[r2SCAN+rVV10 on rescaled r2SCAN geometries] VSi2 (space group No. 180), S_{i} center, at 1 bar S2, assuming no compound formation (remark: not checked against measurements): base-10 logarithm of the solid solubility of sulfur at 100 °C in atoms per matrix atom = -68.1, base-10 logarithm of the solid solubility of sulfur at 400 °C in atoms per matrix atom = -40.2, base-10 logarithm of the solid solubility of sulfur at 800 °C in atoms per matrix atom = -27.2
[r2SCAN+rVV10 on rescaled r2SCAN geometries] RhAl (space group Pm-3m), interstitial S, under 1 bar each of H2S and H2, if no compound forms (remark: not checked against measurements; the small cell strains the interstitial, raising its energy): base-10 logarithm of the solid solubility of sulfur at 100 °C in atoms per matrix atom = -81.2, base-10 logarithm of the solid solubility of sulfur at 400 °C in atoms per matrix atom = -46.0, base-10 logarithm of the solid solubility of sulfur at 800 °C in atoms per matrix atom = -29.5
[r2SCAN+rVV10 on rescaled r2SCAN geometries] Ti (space group P63/mmc), S trapped at a vacancy, vacancies in equilibrium, under 1 bar each of H2S and H2, if no compound forms (remark: not checked against measurements; beyond the dilute limit, so only a formal value): base-10 logarithm of the solid solubility of sulfur at 100 °C in atoms per matrix atom = 14.9, base-10 logarithm of the solid solubility of sulfur at 400 °C in atoms per matrix atom = 7.5, base-10 logarithm of the solid solubility of sulfur at 800 °C in atoms per matrix atom = 4.2
[PBEsol on rescaled r2SCAN geometries] TiC (space group Fm-3m), interstitial S, S takes a site of C and pushes that atom out, under 1 bar each of H2S and H2, if no compound forms (remark: not checked against measurements; the lowest interstitial has a host atom off its site, which may take a high barrier to reach; in the undisturbed crystal it would dissolve less, bind to vacancies much more strongly and perhaps move faster): base-10 logarithm of the solid solubility of sulfur at 100 °C in atoms per matrix atom = -40.5, base-10 logarithm of the solid solubility of sulfur at 400 °C in atoms per matrix atom = -23.3, base-10 logarithm of the solid solubility of sulfur at 800 °C in atoms per matrix atom = -15.2
[PBEsol on rescaled r2SCAN geometries] Ru (space group P63/mmc), S trapped at a vacancy, vacancies in equilibrium, under 1 bar of S2, if no compound forms (remark: not checked against measurements): base-10 logarithm of the solid solubility of sulfur at 100 °C in atoms per matrix atom = -15.3, base-10 logarithm of the solid solubility of sulfur at 400 °C in atoms per matrix atom = -10.0, base-10 logarithm of the solid solubility of sulfur at 800 °C in atoms per matrix atom = -7.5